At the binary-encounter-Bethe (BEB) theory on G0W0 levels//ωB97X-D3(BJ) level, gaseous Co(SiH3)(CO)2 (name: dicarbonyl(silyl)cobalt) (remark: not checked against measurements; a ground state's spin is unsure) shows a total electron-impact ionization cross section at 10 eV of 0.410 Å², a total electron-impact ionization cross section at 12 eV of 1.21 Å², a total electron-impact ionization cross section at 15 eV of 2.68 Å², a total electron-impact ionization cross section at 20 eV of 5.26 Å², a total electron-impact ionization cross section at 30 eV of 9.49 Å² and a total electron-impact ionization cross section at 50 eV of 13.1 Å². At the binary-encounter-Bethe (BEB) theory on G0W0 levels//ωB97X-D3(BJ) level, gaseous In(OH)2 (name: dihydroxoindium) (remark: not checked against measurements) shows a total electron-impact ionization cross section at 10 eV of 0.115 Å², a total electron-impact ionization cross section at 12 eV of 0.424 Å², a total electron-impact ionization cross section at 15 eV of 1.39 Å², a total electron-impact ionization cross section at 20 eV of 3.06 Å², a total electron-impact ionization cross section at 30 eV of 5.40 Å² and a total electron-impact ionization cross section at 50 eV of 7.81 Å². At the binary-encounter-Bethe (BEB) theory on G0W0 levels//ωB97X-D3(BJ) level, gaseous BF(NH2)2 (name: diaminofluoroborane) (remark: not checked against measurements) shows a total electron-impact ionization cross section at 10 eV of 0.00620 Å², a total electron-impact ionization cross section at 12 eV of 0.258 Å², a total electron-impact ionization cross section at 15 eV of 0.834 Å², a total electron-impact ionization cross section at 20 eV of 2.25 Å², a total electron-impact ionization cross section at 30 eV of 4.79 Å² and a total electron-impact ionization cross section at 50 eV of 7.25 Å². At the binary-encounter-Bethe (BEB) theory on G0W0 levels//ωB97X-D3(BJ) level, gaseous OsF (name: osmium monofluoride) (remark: not checked against measurements) shows a total electron-impact ionization cross section at 10 eV of 0.413 Å², a total electron-impact ionization cross section at 12 eV of 1.22 Å², a total electron-impact ionization cross section at 15 eV of 2.38 Å², a total electron-impact ionization cross section at 20 eV of 4.13 Å², a total electron-impact ionization cross section at 30 eV of 6.25 Å² and a total electron-impact ionization cross section at 50 eV of 7.78 Å².